Relaxed structures from a DFT study of O on Sb's site at the Sb core of the 90° Shockley partial in GaSb (F-43m)

They can include metastable forms and reference structures, such as a clean host or a free molecule. Learned potentials proposed many of the starting structures, and made any amorphous part.

The defect in the dipole's cell (Ga288OSb287, charge -3), relaxed in r2SCAN:
576
Lattice="21.2393 -21.3152 0.0118 23.7565 21.3152 -0.032 0 0 17.3492" pbc="T T T"
Sb 22.127 -18.206 0.027
Ga 24.6 -17.305 0.022
Sb 16.984 -14.636 0.016
Sb 24.496 -14.646 0.015
Ga 19.487 -13.747 0.018
Ga 26.962 -13.702 0.006
Sb 11.883 -11.114 0.021
Sb 19.443 -11.085 0.015
Sb 26.93 -11.059 0.003
Ga 21.95 -10.201 0.011
Sb 21.977 -7.542 0.011
Ga 24.485 -6.651 0.006
Ga 9.302 -6.63 0.021
Ga 16.976 -6.645 0.006
Ga 31.94 -6.615 0.002
Sb 39.192 -4.055 0.011
Sb 9.209 -3.963 0.025
Sb 17.098 -3.982 0
Sb 24.6 -3.992 0.006
Sb 31.969 -3.953 0.007
Ga 4.151 -3.11 0.026
Ga 19.65 -3.101 0.008
Ga 27.114 -3.093 0.004
Sb 20.013 -0.453 0.011
Sb 41.387 -0.459 -0.011
Ga 30.27 0.362 0.024
Ga 22.537 0.452 0.006
Ga 38.898 0.455 -0.009
Sb 30.529 3.035 -0.01
Sb 22.864 3.103 0.005
Sb 38.39 3.084 0.005
Sb 15.518 3.247 0.004
Ga 25.4 3.993 0.012
Ga 40.872 4.021 -0.008
Ga 17.995 4.076 0.005
Sb 33.121 6.561 0.012
Sb 18.062 6.712 0.003
Sb 25.509 6.655 0.002
Ga 28.04 7.522 0.011
Ga 35.641 7.5 0.001
Ga 20.552 7.578 -0.002
Sb 20.571 10.224 -0.001
Sb 28.068 10.191 0.001
Ga 15.602 11.087 0.004
Ga 23.062 11.112 -0.005
Ga 30.59 11.07 0.009
Sb 15.571 13.725 0.024
Sb 30.557 13.746 -0.004
Sb 23.021 13.767 -0.006
Ga 18.043 14.62 -0.005
Ga 25.516 14.651 -0.007
Sb 25.411 17.309 -0.009
Ga 20.398 18.191 -0.009
Ga 34.395 -2.799 0.055
O 34.62 -0.841 0.053
Sb 3.79 -0.451 0.115
Ga 1.251 0.45 0.057
Ga 8.603 0.432 0.086
Ga 33.142 3.862 0.055
Ga 14.943 0.687 0.35
Ga 12.656 0.673 1.348
Ga 34.985 -0.002 1.829
Sb 13.222 -3.863 2.008
Sb 11.879 3.167 2.029
Sb 30.633 -11.065 2.143
Ga 13.167 -6.555 2.099
Ga 15.85 -3.043 2.147
Sb 37.647 -0.495 2.083
Ga 26.331 0.433 2.136
Sb 34.5 2.79 2.092
Ga 7.035 4.066 2.128
Ga 14.288 4.164 2.136
Ga 9.422 7.62 2.098
Sb 18.389 -18.194 2.198
Ga 20.874 -17.299 2.197
Sb 20.751 -14.644 2.186
Sb 28.197 -14.608 2.158
Ga 15.678 -13.782 2.188
Ga 23.242 -13.758 2.18
Sb 15.661 -11.097 2.176
Sb 23.196 -11.103 2.176
Ga 10.624 -10.183 2.195
Ga 18.178 -10.198 2.187
Ga 25.683 -10.204 2.175
Ga 33.128 -10.219 2.152
Sb 25.702 -7.558 2.172
Sb 33.107 -7.588 2.16
Sb 10.632 -7.48 2.183
Sb 18.211 -7.526 2.193
Ga 28.193 -6.678 2.163
Ga 20.738 -6.649 2.185
Ga 35.554 -6.637 2.157
Sb 5.458 -3.98 2.204
Sb 20.862 -3.985 2.191
Sb 28.266 -4.041 2.17
Sb 35.504 -3.98 2.191
Ga 30.738 -3.152 2.197
Ga 23.395 -3.09 2.179
Ga 37.974 -3.127 2.174
Ga 7.962 -3.025 2.239
Sb 31.357 -0.604 2.246
Sb 16.408 -0.426 2.247
Sb 23.754 -0.444 2.171
Ga 18.899 0.456 2.207
Ga 42.527 0.468 2.174
Sb 4.602 3.104 2.181
Sb 19.15 3.114 2.174
Sb 26.665 3.087 2.161
Ga 29.256 3.917 2.177
Ga 36.975 3.886 2.152
Ga 21.653 4.004 2.174
Sb 29.315 6.603 2.163
Sb 36.927 6.583 2.161
Sb 21.765 6.662 2.167
Sb 14.351 6.776 2.167
Ga 31.865 7.459 2.196
Ga 16.842 7.598 2.171
Ga 24.271 7.555 2.169
Sb 16.842 10.233 2.175
Sb 24.306 10.216 2.166
Sb 31.877 10.164 2.172
Ga 19.327 11.107 2.166
Ga 26.816 11.103 2.167
Sb 19.283 13.751 2.167
Sb 26.788 13.768 2.166
Ga 21.759 14.647 2.163
Ga 29.298 14.667 2.17
Sb 21.65 17.298 2.161
Ga 24.12 18.195 2.157
Sb 23.791 20.855 2.176
Ga 5.094 0.458 2.267
Sb 7.684 -0.358 2.426
Sb 12.665 -0.377 3.877
Ga 12.074 -2.975 4.231
Sb 33.83 -0.556 4.195
Ga 10.675 4.125 4.228
Ga 26.959 -13.759 4.342
Sb 19.448 -11.097 4.349
Sb 26.907 -11.114 4.339
Ga 14.386 -10.172 4.334
Ga 21.954 -10.21 4.346
Ga 29.386 -10.23 4.322
Sb 21.986 -7.552 4.345
Sb 29.377 -7.604 4.333
Sb 14.403 -7.473 4.308
Ga 31.867 -6.784 4.342
Ga 24.489 -6.651 4.342
Sb 31.861 -4.184 4.344
Sb 24.608 -3.999 4.343
Sb 39.192 -4.032 4.342
Ga 27.116 -3.104 4.346
Sb 27.477 -0.47 4.329
Sb 41.307 -0.447 4.321
Ga 38.762 0.445 4.291
Sb 30.495 2.965 4.336
Sb 15.437 3.111 4.278
Sb 22.878 3.104 4.337
Sb 38.338 3.09 4.33
Sb 8.21 3.235 4.332
Ga 33.164 3.663 4.322
Ga 17.923 4.002 4.335
Ga 25.418 3.988 4.328
Ga 40.838 4.005 4.33
Sb 33.136 6.44 4.325
Sb 18.033 6.66 4.335
Sb 25.525 6.657 4.328
Sb 10.659 6.755 4.251
Ga 20.527 7.544 4.334
Ga 28.058 7.533 4.323
Ga 35.626 7.472 4.327
Ga 13.13 7.634 4.33
Sb 20.555 10.197 4.331
Sb 28.095 10.212 4.327
Sb 13.114 10.259 4.328
Ga 15.595 11.138 4.326
Ga 23.047 11.094 4.334
Ga 30.622 11.113 4.332
Sb 15.552 13.78 4.322
Sb 23.007 13.75 4.332
Sb 30.623 13.809 4.33
Ga 18.033 14.643 4.328
Ga 25.499 14.637 4.331
Sb 25.385 17.294 4.33
Ga 20.397 18.212 4.326
Sb 22.129 -18.206 4.367
Ga 24.603 -17.306 4.363
Sb 24.483 -14.655 4.351
Sb 16.98 -14.649 4.355
Ga 19.484 -13.759 4.355
Sb 11.881 -11.134 4.354
Ga 16.948 -6.608 4.359
Ga 9.386 -6.513 4.362
Sb 17.036 -3.933 4.369
Sb 9.41 -3.798 4.366
Ga 34.259 -3.157 4.375
Ga 4.114 -3.124 4.361
Ga 19.611 -3.079 4.354
Sb 3.764 -0.461 4.366
Sb 19.982 -0.431 4.428
Ga 30.04 0.304 4.364
Ga 15.15 0.437 4.395
Ga 1.251 0.453 4.356
Ga 22.538 0.452 4.363
Ga 8.793 0.666 4.703
Ga 11.076 0.66 5.704
Sb 11.824 3.152 6.374
Ga 9.428 7.59 6.442
Sb 18.364 -18.206 6.537
Ga 20.855 -17.311 6.535
Sb 20.743 -14.652 6.529
Sb 28.19 -14.608 6.526
Ga 15.682 -13.769 6.517
Ga 23.236 -13.764 6.523
Sb 15.664 -11.091 6.5
Sb 23.191 -11.106 6.518
Sb 30.631 -11.09 6.485
Ga 10.623 -10.195 6.52
Ga 18.183 -10.205 6.514
Ga 25.68 -10.204 6.506
Ga 33.117 -10.221 6.514
Sb 25.702 -7.555 6.512
Sb 33.103 -7.601 6.519
Sb 10.63 -7.491 6.525
Sb 18.219 -7.54 6.508
Ga 20.742 -6.658 6.51
Ga 28.195 -6.669 6.504
Ga 35.566 -6.69 6.52
Ga 13.161 -6.562 6.497
Sb 35.511 -4.063 6.525
Sb 5.43 -4.017 6.519
Sb 20.865 -3.999 6.507
Sb 28.291 -4.03 6.514
Sb 13.209 -3.866 6.487
Ga 7.921 -3.055 6.514
Ga 23.394 -3.101 6.508
Ga 30.765 -3.104 6.488
Ga 37.946 -3.117 6.492
Sb 31.384 -0.554 6.472
Sb 23.751 -0.455 6.514
Sb 37.629 -0.48 6.467
Ga 26.274 0.449 6.485
Ga 42.524 0.455 6.493
Sb 4.597 3.112 6.523
Sb 19.124 3.107 6.51
Sb 26.652 3.095 6.496
Ga 36.993 3.924 6.514
Ga 14.308 4.025 6.462
Ga 21.643 3.99 6.5
Ga 29.233 3.951 6.472
Ga 7.042 4.071 6.529
Sb 29.304 6.623 6.49
Sb 36.936 6.609 6.499
Sb 14.33 6.677 6.477
Sb 21.76 6.653 6.501
Ga 31.864 7.444 6.474
Ga 24.27 7.539 6.496
Ga 16.809 7.575 6.492
Sb 16.821 10.224 6.492
Sb 24.302 10.201 6.499
Sb 31.877 10.153 6.488
Ga 19.315 11.089 6.494
Ga 26.812 11.082 6.495
Sb 19.276 13.734 6.488
Sb 26.775 13.746 6.496
Ga 21.75 14.648 6.497
Ga 29.284 14.634 6.494
Sb 21.646 17.302 6.496
Ga 24.12 18.201 6.502
Sb 23.824 20.866 6.509
Ga 15.801 -3.002 6.561
Sb 7.338 -0.436 6.623
Ga 34.974 0.245 6.557
Ga 4.855 0.447 6.577
Ga 18.67 0.463 6.587
Sb 34.497 2.932 6.562
Sb 16.065 -0.339 6.744
Sb 11.076 -0.409 8.21
Ga 30.006 0.372 8.515
Sb 14.435 -7.528 8.644
Sb 39.175 -4.074 8.648
Ga 11.705 -3.007 8.557
Ga 38.833 0.388 8.628
Ga 10.69 4.098 8.562
Sb 10.65 6.724 8.608
Ga 13.133 7.576 8.645
Sb 13.122 10.201 8.649
Sb 22.12 -18.213 8.707
Ga 24.593 -17.312 8.699
Sb 16.963 -14.654 8.692
Sb 24.487 -14.654 8.692
Ga 19.47 -13.761 8.696
Ga 26.952 -13.716 8.682
Sb 11.875 -11.128 8.695
Sb 19.434 -11.096 8.69
Sb 26.915 -11.076 8.678
Ga 14.394 -10.211 8.672
Ga 21.942 -10.21 8.686
Ga 29.405 -10.2 8.654
Sb 21.97 -7.55 8.687
Sb 29.417 -7.561 8.668
Ga 24.476 -6.657 8.681
Ga 31.906 -6.69 8.685
Ga 9.302 -6.636 8.694
Ga 16.971 -6.65 8.68
Sb 31.936 -4.057 8.67
Sb 9.209 -3.967 8.699
Sb 17.093 -3.985 8.674
Sb 24.589 -4.002 8.685
Ga 4.146 -3.114 8.703
Ga 19.643 -3.104 8.68
Ga 27.098 -3.102 8.667
Sb 20.005 -0.455 8.678
Sb 27.445 -0.461 8.659
Sb 41.349 -0.468 8.668
Ga 22.525 0.456 8.661
Sb 30.447 3.025 8.651
Sb 38.328 3.034 8.677
Sb 8.274 3.11 8.665
Sb 22.866 3.104 8.672
Sb 15.519 3.249 8.675
Ga 33.064 3.83 8.673
Ga 25.406 3.991 8.662
Ga 40.817 3.996 8.678
Ga 17.994 4.086 8.674
Sb 33.099 6.538 8.671
Sb 18.056 6.726 8.669
Sb 25.515 6.652 8.668
Ga 28.047 7.518 8.664
Ga 35.621 7.481 8.664
Ga 20.551 7.578 8.669
Sb 20.565 10.226 8.669
Sb 28.071 10.186 8.668
Ga 30.601 11.042 8.669
Ga 15.597 11.098 8.67
Ga 23.059 11.109 8.667
Sb 15.553 13.733 8.682
Sb 30.563 13.727 8.665
Sb 23.014 13.764 8.667
Ga 18.032 14.607 8.655
Ga 25.511 14.646 8.667
Sb 25.406 17.305 8.668
Ga 20.378 18.187 8.663
Ga 34.421 -3.223 8.781
Sb 3.78 -0.455 8.799
Ga 1.237 0.442 8.751
Ga 8.604 0.429 8.761
Ga 14.949 0.688 9.021
Sb 34.91 -0.651 9.142
Ga 12.661 0.672 10.022
Sb 13.22 -3.866 10.682
Sb 37.505 -0.62 10.679
Sb 11.882 3.166 10.703
Sb 28.192 -14.62 10.832
Sb 30.624 -11.091 10.817
Ga 33.123 -10.269 10.828
Ga 25.682 -10.202 10.85
Sb 33.106 -7.651 10.83
Sb 25.704 -7.552 10.847
Ga 28.199 -6.666 10.834
Ga 13.165 -6.559 10.774
Sb 28.289 -4.016 10.834
Ga 30.791 -3.151 10.849
Ga 37.982 -3.212 10.837
Ga 23.371 -3.097 10.849
Ga 15.848 -3.043 10.822
Sb 31.026 -0.493 10.792
Ga 26.217 0.456 10.813
Sb 19.152 3.119 10.844
Sb 26.634 3.097 10.84
Ga 36.923 3.816 10.841
Ga 29.217 3.95 10.83
Ga 21.657 4.004 10.846
Ga 7.035 4.057 10.802
Ga 14.291 4.163 10.811
Sb 36.877 6.535 10.835
Sb 29.298 6.623 10.842
Sb 21.767 6.663 10.84
Sb 14.352 6.774 10.842
Ga 9.418 7.6 10.773
Ga 16.84 7.604 10.845
Ga 24.275 7.551 10.839
Sb 16.835 10.242 10.85
Sb 24.306 10.213 10.838
Ga 19.323 11.106 10.84
Ga 26.818 11.095 10.838
Sb 19.273 13.749 10.837
Sb 26.788 13.762 10.837
Ga 21.75 14.643 10.837
Ga 29.301 14.656 10.837
Sb 21.638 17.294 10.831
Ga 24.11 18.19 10.833
Sb 18.372 -18.209 10.869
Ga 20.861 -17.306 10.871
Sb 20.744 -14.651 10.861
Ga 15.642 -13.817 10.861
Ga 23.236 -13.761 10.856
Sb 15.641 -11.123 10.852
Sb 23.193 -11.104 10.851
Ga 10.622 -10.19 10.868
Ga 18.163 -10.217 10.861
Sb 10.63 -7.485 10.858
Sb 18.198 -7.541 10.867
Ga 35.577 -6.781 10.909
Ga 20.725 -6.66 10.858
Sb 5.459 -3.987 10.875
Sb 20.844 -3.995 10.866
Ga 7.963 -3.028 10.912
Sb 16.412 -0.425 10.922
Sb 23.679 -0.445 10.858
Ga 42.471 0.448 10.864
Ga 5.096 0.453 10.941
Ga 18.904 0.459 10.881
Sb 34.279 2.964 10.921
Sb 4.602 3.097 10.854
Ga 31.859 7.442 10.868
Sb 31.876 10.152 10.851
Sb 23.754 20.848 10.865
Sb 35.544 -4.165 10.957
Sb 7.686 -0.361 11.101
Ga 33.519 0.387 11.132
Sb 12.67 -0.377 12.552
Ga 12.075 -2.974 12.905
Ga 29.865 0.425 12.947
Ga 10.676 4.119 12.903
Sb 10.659 6.748 12.928
Sb 22.133 -18.21 13.032
Ga 24.605 -17.308 13.032
Sb 16.96 -14.67 13.026
Sb 24.482 -14.658 13.023
Ga 19.47 -13.773 13.028
Ga 26.958 -13.765 13.015
Sb 11.876 -11.137 13.032
Sb 19.438 -11.109 13.023
Sb 26.902 -11.121 13.013
Ga 14.382 -10.178 13.01
Ga 21.946 -10.218 13.02
Ga 29.383 -10.245 12.993
Sb 21.977 -7.559 13.018
Sb 29.368 -7.618 13.002
Sb 14.4 -7.479 12.983
Ga 31.866 -6.84 12.996
Ga 24.481 -6.656 13.013
Ga 16.943 -6.613 13.034
Ga 9.386 -6.513 13.035
Sb 31.857 -4.235 12.997
Sb 39.199 -4.054 13.024
Sb 24.591 -4.001 13.01
Sb 17.031 -3.936 13.045
Sb 9.412 -3.799 13.04
Ga 4.115 -3.129 13.031
Ga 19.603 -3.081 13.031
Ga 27.098 -3.108 12.997
Sb 3.762 -0.465 13.037
Sb 27.367 -0.456 13.002
Sb 41.204 -0.465 13
Ga 1.249 0.449 13.023
Ga 38.594 0.409 12.951
Sb 30.433 3.038 13.033
Sb 15.44 3.112 12.955
Sb 22.872 3.106 13.019
Sb 38.305 3.064 13.012
Sb 8.211 3.231 13.006
Ga 17.927 4.002 13.008
Ga 25.409 3.996 13.015
Ga 40.824 3.982 12.998
Sb 18.034 6.66 13.006
Sb 25.522 6.663 13.011
Ga 20.528 7.545 13.009
Ga 28.054 7.538 13.013
Ga 35.622 7.468 13.014
Ga 13.13 7.621 13.011
Sb 13.116 10.243 13.012
Sb 20.554 10.199 13.006
Sb 28.092 10.215 13.008
Ga 15.606 11.093 13.037
Ga 23.047 11.091 13.007
Ga 30.62 11.115 13.007
Sb 23.006 13.748 13.004
Sb 30.623 13.81 13.003
Ga 18.039 14.621 13.016
Ga 25.5 14.633 13.003
Sb 25.384 17.29 13
Ga 20.397 18.205 13.002
Ga 34.273 -3.286 13.114
Sb 19.968 -0.432 13.115
Ga 15.155 0.437 13.071
Ga 22.518 0.456 13.066
Ga 33.082 3.781 13.149
Sb 33.103 6.51 13.078
Sb 15.571 13.725 13.072
Ga 8.798 0.664 13.375
Sb 33.77 -0.713 13.626
Ga 11.079 0.658 14.377
Sb 31.166 -0.667 14.961
Ga 30.722 -3.261 15.146
Ga 42.509 0.452 15.14
Sb 11.825 3.15 15.051
Ga 14.309 4.022 15.14
Ga 9.43 7.593 15.117
Sb 18.378 -18.207 15.196
Ga 20.867 -17.311 15.199
Sb 20.745 -14.653 15.199
Sb 28.192 -14.606 15.2
Ga 15.676 -13.787 15.193
Ga 23.237 -13.766 15.195
Sb 15.658 -11.104 15.174
Sb 23.189 -11.109 15.192
Sb 30.633 -11.085 15.161
Ga 10.623 -10.187 15.199
Ga 18.178 -10.213 15.188
Ga 25.678 -10.213 15.18
Ga 33.119 -10.219 15.192
Sb 25.691 -7.566 15.184
Sb 33.101 -7.593 15.197
Sb 10.63 -7.486 15.201
Sb 18.216 -7.545 15.182
Ga 20.739 -6.66 15.185
Ga 28.184 -6.696 15.175
Ga 13.162 -6.559 15.172
Sb 28.232 -4.058 15.174
Sb 5.431 -4.015 15.19
Sb 20.863 -4 15.181
Sb 13.209 -3.865 15.162
Ga 37.968 -3.165 15.192
Ga 7.922 -3.055 15.187
Ga 23.392 -3.1 15.184
Ga 15.801 -3.001 15.238
Sb 23.759 -0.455 15.21
Sb 37.639 -0.523 15.246
Ga 4.862 0.448 15.243
Ga 26.287 0.456 15.219
Sb 4.599 3.113 15.193
Sb 19.123 3.106 15.187
Sb 26.638 3.103 15.194
Ga 36.993 3.893 15.214
Ga 21.641 3.992 15.182
Ga 29.209 3.956 15.205
Ga 7.044 4.072 15.202
Sb 29.297 6.632 15.191
Sb 36.923 6.586 15.181
Sb 14.332 6.673 15.159
Sb 21.758 6.654 15.179
Ga 24.267 7.542 15.179
Ga 31.841 7.498 15.205
Ga 16.817 7.552 15.177
Sb 16.837 10.195 15.191
Sb 24.301 10.204 15.176
Sb 31.866 10.19 15.184
Ga 19.321 11.088 15.177
Ga 26.811 11.085 15.176
Sb 19.285 13.735 15.178
Sb 26.775 13.748 15.171
Ga 21.759 14.647 15.172
Ga 29.283 14.638 15.167
Sb 21.654 17.303 15.17
Ga 24.127 18.202 15.172
Sb 23.818 20.866 15.169
Ga 35.563 -6.692 15.25
Sb 35.517 -4.039 15.295
Sb 7.342 -0.436 15.294
Ga 18.665 0.462 15.272
Sb 34.505 2.836 15.344
Sb 16.062 -0.339 15.424
Ga 35.093 0.121 15.775
Sb 11.075 -0.408 16.885
Ga 11.705 -3.005 17.233
Ga 10.688 4.101 17.238
Ga 14.402 -10.202 17.346
Ga 29.422 -10.167 17.327
Sb 14.44 -7.521 17.318
Sb 29.443 -7.52 17.342
Sb 27.608 -0.468 17.314
Sb 8.273 3.113 17.34
Sb 10.65 6.729 17.285
Ga 13.132 7.584 17.323
Sb 13.12 10.212 17.331
